Calculated properties

Crystal	Symmetry	Theory	Average net Bader charge per Mg atom [e]	Average net Bader charge per Pt atom [e]	Average net Bader charge per Sn atom [e]
Sn5Pt3Mg	C2/c, monoclinic	r2SCAN	1.61	-1.54	0.60